First-principles data

Compound  Space group  Case  observed  Theory  Remark  Result
TiHf3Br10I2  Cm, monoclinic  -  -  r2SCAN+D3(BJ)  doubtful  enthalpy of mixing ΔH_mix from the Amm2 end members Ti2Br5I and Hf2Br5I -36.06 meV/atom
Ni2TaHf3  Fmm2, orthorhombic  -  -  r2SCAN  -  mean atomic volume 17.0 Å³ per atom
Cu2Au3Zr3  P-62m, hexagonal  Nb_Zr, site fraction 1/9  -  r2SCAN+SOC  doubtful: it includes the strain energy of another functional's geometry  ΔE_sub 1.21 eV
Pd7Rh2  P-31m, trigonal  -  -  HSE06  -  calculated energy gap 0.00 eV
AgNiF2  R-3m, rhombohedral  (11-20) facet, 4.4-Å-thick slab  -  HSE06  -  maximum local spin moment 1.788 μ_B
dipotassium ditelluride  P6_3/mmc, hexagonal  (11-20) facet, 13.9-Å-thick slab  -  HSE06  -  surface energy 0.23 J/m^2
RuMn4Hf5  P4/mmm, tetragonal  (110) facet, 4.4-Å-thick slab  -  HSE06  -  D(E) averaged from about 0.2 eV below to about 0.2 eV above EF 0.599 states/eV per atom; spin polarisation of the electronic states near the Fermi level -17.51 %; maximum local spin moment 3.923 μ_B
SnZnRh  F-43m, cubic  -  -  PET-OMAD-S (machine-learned potential)  -  mean atomic volume 18.4 Å³ per atom
HgZn5Te6  P-4m2  neutral Zn interstitial, 24-atom cell, from the pure elements  -  r2SCAN+D3(BJ)-ATM  -  formation energy E_f 1.46 eV
Ga3NAsSb  Cm  (010) surface, 5.7 Å film  -  HSE06  -  calculated Eg (direct) 1.362 eV
cadmium(II) sulfide  P4_2/mnm, tetragonal  -  CdS (hexagonal, P63mc): Poisson's ratio 0.38 (293 K, polycrystal average from single-crystal data)  PBEsol  doubtful  polycrystalline Poisson's ratio ν (Hill average) 0.410
Ta2NaKO6  Amm2, orthorhombic  V_Na^0, pure-element reservoirs, 40-atom supercell  -  r2SCAN  -  formation energy E_f 4.62 eV
Ga2Cu3Y  Cmmm, orthorhombic  V_Y^0, pure-element reservoirs, 36-atom supercell  -  HSE06  doubtful: it includes the strain energy of another functional's geometry  formation energy E_f 3.90 eV
ZnRh3Hf4  I4/mmm, tetragonal  Ni_Rh (14-fold site), site fraction 1/12  -  BEEF-vdW  -  D(E) averaged from about 0.4 eV below to about 0.4 eV above EF 0.740 states/eV per atom
lithia  Fm-3m, cubic  H_O, site fraction 1/16  -  WC  -  total magnetization of the cell 0.926 μ_B; maximum local spin moment 0.015 μ_B
Y4Ba2Se5S  C2/m, monoclinic  -  -  SevenNet-l3i5 (machine-learned potential)  -  mean atomic volume 27.1 Å³ per atom
W2S2SeTe  P3m1, trigonal  V_S^0 (site 2 of 4), 36-atom supercell  -  r2SCAN+rVV10  -  mean radial displacement of the defect's first coordination shell (positive outward) -0.006 Å; largest atomic shift in the host crystal 0.079 Å
ZrNb2Te6  C2/m  sheet, 1 layer  -  optB86b-vdW  doubtful: it includes the strain energy of another functional's geometry  ΔHf -0.45 eV atom⁻¹
BaSbAs  P3m1, trigonal  (11-20) facet, 12.0-Å-thick slab  -  PBEsol  -  surface energy 0.37 J/m^2
ZnPd5  C2/m, monoclinic  -  -  HISS  -  D(E) averaged from about 0.4 eV below to about 0.4 eV above EF 0.714 states/eV per atom
Pd4RhCa5  P4/mmm, tetragonal  (110) facet, 5.0-Å-thick slab  -  HSE06  -  D(E) averaged from about 0.2 eV below to about 0.2 eV above EF 0.299 states/eV per atom
TaCs2Br2I4  C2/m, monoclinic  Rb_Cs, site fraction 1/8  -  r2SCAN+D3(BJ)  -  D(E) averaged from about 0.4 eV below to about 0.4 eV above EF 0.689 states/eV per atom
AlCoTi  I4mm, tetragonal  (100) facet, 5.6-Å-thick slab  -  PBEsol+SOC  doubtful  workfunction 3.92 eV
MnNiCo6B4  Amm2  -  -  mBEEF  -  D(E) averaged from about 0.4 eV below to about 0.4 eV above EF 0.577 states/eV per atom; spin polarisation of the electronic states near the Fermi level -35.19 %; maximum local spin moment 3.234 μ_B
VCoS3  P2_1/m, monoclinic  -  -  HSE06  -  D(E) averaged from about 0.2 eV below to about 0.2 eV above EF 0.218 states/eV per atom
GaGe2Bi  I-42d, tetragonal  (110) facet, 8.5-Å-thick slab  -  r2SCAN  -  D(E) averaged from about 0.2 eV below to about 0.2 eV above EF 0.159 states/eV per atom
WMn2Ga  P4/mmm  -  -  r2SCAN  doubtful  elastic constant C44 90.20 GPa; polycrystalline Poisson's ratio ν (Hill average) 0.300; longitudinal sound speed in the polycrystalline material 4.591 km s⁻¹; transverse elastic wave velocity in the polycrystal 2.456 km s⁻¹; Debye temperature ΘD from the average sound velocity 336.4 K
NaPSe3  P-1, triclinic  (100) facet, 5.9-Å-thick slab  -  SG4  -  ionisation energy 5.36 eV
ZnLa2O2  I4/mmm, tetragonal  C_O, site fraction 1/10  -  HSE12s  -  D(E) averaged from about 0.4 eV below to about 0.4 eV above EF 0.274 states/eV per atom
HfSSe  C2/m, monoclinic  -  -  HSE06+D3(BJ)  -  calculated energy gap 1.38 eV
Al2Nb3  P4/mbm, tetragonal  -  -  AM05  doubtful: it includes the strain energy of another functional's geometry  ΔHf -0.25 eV atom⁻¹
CdBaS2  Pnma, orthorhombic  (001) facet, 6.9-Å-thick slab  -  PBEsol  -  electron affinity 3.79 eV